Computed values

r2SCAN meta-GGA gives a germanium dopant on a gallium site adjacent to a hafnium dopant on a gallium site in β-gallium oxide an E_bind (positive = bound) for (Ge_Ga-Hf_Ga) (q = +2) from Ge_Ga (q = +1) + Hf_Ga (q = +1) of -0.32 eV.
HSE06 hybrid DFT predicts that a sulfur dopant on an oxygen site adjacent to a zirconium dopant on a hafnium site in monoclinic hafnium oxide has an E_bind (positive = bound) for (S_O-Zr_Hf) (q = +4) from S_O (q = +4) + Zr_Hf (q = 0) of -0.03 eV, an E_bind (positive = bound) for (S_O-Zr_Hf) (q = +2) from S_O (q = +2) + Zr_Hf (q = 0) of 0.04 eV, an E_bind (positive = bound) for (S_O-Zr_Hf) (q = 0) from S_O (q = 0) + Zr_Hf (q = 0) of 0.04 eV and an E_bind (positive = bound) for (S_O-Zr_Hf) (q = -1) from S_O (q = -1) + Zr_Hf (q = 0) of 0.31 eV.
HSE06 hybrid DFT predicts that a lanthanum dopant on a zirconium site adjacent to an yttrium dopant on a hafnium site in HZO (HfZrO4) [No. 7] (ordered alloy) has an E_bind (positive = bound) for (La_Zr-Y_Hf) (q = 0) from La_Zr (q = 0) + Y_Hf (q = 0) of 0.71 eV and an E_bind (positive = bound) for (La_Zr-Y_Hf) (q = -2) from La_Zr (q = -1) + Y_Hf (q = -1) of -0.10 eV.
r2SCAN meta-GGA gives a sulfur dopant on an arsenic site adjacent to an arsenic vacancy in gallium arsenide (GaAs) (remark: the host may rearrange around S_As–v_As(0); S_As–v_As can rearrange into a lower defect; v_As can rearrange into a lower defect) an E_bind (positive = bound) for (S_As-V_As) (q = 0) from S_As (q = +1) + V_As (q = -1) of 0.56 eV.